According to LDA+SOC, Hf2Cu2GeSiBiSb [I212121] (remark: doubtful: it includes the strain energy of another functional's geometry) has an energy of mixing from Hf2Cu2GeSiSb2 and Hf2Cu2GeSiBi2 in the P-4m2 structure of 4.346 meV/atom.